DFT results

| Crystal | System | Method | Remark | log10 of the reverse rate coefficient in s⁻¹ per surface site at 300 °C, for unit coverages of the reacting species |
|---|---|---|---|---|
| MoF6* + B* → MoF5* + BF* over Mo(110) at an B precoverage of 23.2 per nm² | supercell area of 1.12 nm² | harmonic transition-state theory on optB88-vdW//rev-vdW-DF2 | the same calculation in rev-vdW-DF2 missed its lab check on clean surfaces' barriers; a ligand has nearly left the adsorbed molecule; the path's real top is probably higher; only an estimate, as no saddle converged | -0.6 |
| reaction Rh(CH2CHCHCH2)(Cp)* + O* → Rh(Cp)* + CH2CHCH(CH2)O* on Rh(100) | - | harmonic transition-state theory on rev-vdW-DF2 | this method missed its lab check on barriers; the saddle is only one stage's, and another may be higher; a lower path, on which other bonds change too, may exist; DFT didn't follow the whole path | -6.3 |